First-principles data

compound, symmetry, experiment, theory, result
triclinic BiLuScTe, P1, -, DFT (r2SCAN), mass density 8.386 g cm⁻³; mean nearest-neighbour distance 2.996 Å; lattice parameter a 7.385 Å; length of lattice vector b 7.405 Å; c-axis lattice parameter 7.406 Å; average nearest-neighbor distance around Sc (CN = 6) 3.000 Å
triclinic S₄Si₃SnTe₄, P1, -, r2SCAN+D3(BJ), mass density 3.832 g cm⁻³; mean nearest-neighbour distance 2.286 Å; lattice parameter a 6.807 Å; length of lattice vector b 7.562 Å; c-axis lattice parameter 7.873 Å; average nearest-neighbor distance around Si (CN = 2) 2.144 Å
hexagonal Ba₃InN₃, P6₃/m, -, DFT (r2SCAN), mass density 5.596 g cm⁻³; mean nearest-neighbour distance 2.385 Å; lattice parameter a 8.162 Å; c-axis lattice parameter 5.851 Å; mean distance between the indium site and the 3 closest atoms 2.121 Å
orthorhombic AsGa₃InNP₂, Pmm2, -, DFT (r2SCAN), mass density 5.058 g cm⁻³; mean nearest-neighbour distance 2.192 Å; lattice parameter a 3.827 Å; length of lattice vector b 7.589 Å; c-axis lattice parameter 5.367 Å; ⟨dNN⟩ for In 2.246 Å
orthorhombic La₂Se₃, Pnma, "La2Se3 (cubic, I-43d): density 6.15 g/cm³ (theoretical density)", hybrid DFT (HSE06), mass density 6.077 g cm⁻³; mean nearest-neighbour distance 3.006 Å; lattice parameter a 7.929 Å; length of lattice vector b 4.296 Å; c-axis lattice parameter 16.52 Å; average nearest-neighbor distance around Se (CN = 5) 3.102 Å
Pb4SnTe5, R-3m, -, hybrid DFT (HSE06), mass density 7.719 g cm⁻³; mean nearest-neighbour distance 3.235 Å; lattice parameter a 4.585 Å; c-axis lattice parameter 56.20 Å; mean distance between the tellurium site and the 6 closest atoms 3.243 Å
rhombohedral AuIr₃Sr₂, R3̄m, -, DFT (PBEsol), mass density 13.68 g cm⁻³; mean nearest-neighbour distance 2.873 Å; lattice parameter a 5.422 Å; c-axis lattice parameter 13.57 Å; mean distance between the gold site and the 6 closest atoms 2.750 Å
monoclinic MoTa₁₀V, C2/m, -, DFT (r2SCAN), mass density 15.50 g cm⁻³; mean nearest-neighbour distance 2.782 Å; lattice parameter a 9.260 Å; length of lattice vector b 6.543 Å; c-axis lattice parameter 7.297 Å; β angle of the conventional unit cell 108.5 °